Calculated properties

crystal, symmetry, system, functional, remark, result
Si-I, -, "pair made of a substitutional gallium dopant and the manganese interstitial, charge 0, spin 2, about Cs symmetry, nucleus: Ga with 4 Si at 2.34 to 2.47 Å and 1 Mn at 2.49 Å, part of the defect, 2.49 Å from the atom with the most spin", DD-PBE0 on HSE06 geometries, -, ∫(ρ↑ − ρ↓) dV over the atom's Voronoi cell 0.059 electrons
cubic ordered Ga₀.₈₇₅Al₀.₁₂₅As, F4̄3m, "oxygen incorporated on the arsenic sublattice, an ordered alloy, on the 16e site with 1 Al + 3 Ga neighbours at a mean 2.45 Å, with the pure elements as reservoirs", HSE, not checked against measurements, "defect formation energy with EF halfway between the VBM and CBM -0.68 eV; equilibrium charge state for a mid-gap Fermi level 1 e; E_f(q = +1, EF = E_VBM) -1.42 eV; E_f(q = -1, EF = E_VBM) 0.51 eV"
CuCl(110), -, "reaction Cu* + Cl* + Htfac(g) → Cu vacancy + Cu(tfac)(g) + HCl(g) (tfac = trifluoroacetylacetonate) at a top Cu atom (originally bonded to 3 Cl), 1.60 nm² cell", HSE06-D3(BJ)//r²SCAN+rVV10, "r2SCAN+rVV10 missed its lab check on which materials etch; the whole slab distorted, so it may not be the real surface", "overall reaction energy, normalised to the number of atoms removed 3.17 eV"
cubic AlSb, F4̄3m, "germanium on the aluminum sublattice at the Sb-core 30° Shockley partial dislocation, Burgers vector 1/6⟨112⟩, line along ⟨110⟩, glide plane (111), core structure: glide set, with its core atoms paired along the line, one defect per 17.5 Å of line", r²SCAN, "this method missed its lab check in Si; the core shifts or is rebuilt, so it depends on the defects' spacing; includes the potential of a charged line, which depends on the cell", "defect–dislocation interaction energy, attraction counted as positive, Fermi energy 0.14 eV above the valence band edge 0.02 eV; defect–dislocation interaction energy, attraction counted as positive, Fermi energy 0.78 eV above the valence band edge 0.45 eV"
ordered Hf₀.₅Zr₀.₅O₂, Pc, "pair made of scandium incorporated on the hafnium sublattice and yttrium incorporated on the hafnium sublattice, polar orthorhombic phase, Hf and Zr in alternate (001) planes, charge -1, spin 1/2, about C1 symmetry, nucleus: Sc with 7 O at 2.05 to 2.32 Å, part of the defect, 2.05 Å from the atom with the most spin", PBEsol on HSE06 geometries, transition-metal guests' couplings missed their lab check; this charge is never the stable one, scandium-45 isotropic hyperfine constant -13.4 MHz; axial anisotropic part b of the scandium-45 hyperfine tensor (A∥ = a + 2b) 0.41 MHz
HfO2, Pca21, "Si on Hf's site next to interstitial O, charge -1, spin 1/2, about C1 symmetry, nucleus: O with 1 Si at 1.76 Å, 1 O at 1.98 Å and 2 Hf at 2.13 to 2.26 Å, part of the defect and with the most spin", HSE, this charge is never the stable one; the electron may be partly the host's own, ¹⁷O A-tensor eigenvalue of smallest magnitude 9.03 MHz; principal component of A(¹⁷O) with the second-largest magnitude 10.5 MHz; ¹⁷O A-tensor eigenvalue of largest magnitude -237 MHz; core contribution to the ¹⁷O Fermi contact term 70.5 MHz
B-doped rutile TiO₂ with 1 B replacing Ti and 1 interstitial H per 16 formula units, -, "lowest arrangement found, stress-free, space group P1, the ideal rutile cell's axes a ≤ b, single domain at 0 K and fixed strain", r²SCAN+rVV10 with PBEsol's Born charges and ε∞, "this method missed its lab check; the rutile cell can't hold a distortion that may lower it; the cell is polar, so this may be a frozen ferroelectric's response; undoped rutile TiO2 comes out much too soft", lowest eigenvalue of ε(0) 111; second-largest principal static dielectric constant 133; static relative permittivity εr (maximum principal value) 175
otherwise bare AlN(101̄0), -, "reaction Ga(CH3)3(g) + NH2* → NH(Ga(CH3)2)* + CH4(g) (exchange with a surface group; the two bonds swap partners) at a surface Al atom, a neighbouring N bears H, 1.23 nm² cell", r²SCAN+rVV10, not checked against measurements; includes a rearrangement after desorption; other bonds change too; the reference surface relaxed to a lower form; the surface rearranged as it relaxed, desorption energy of the gas-phase product -0.33 eV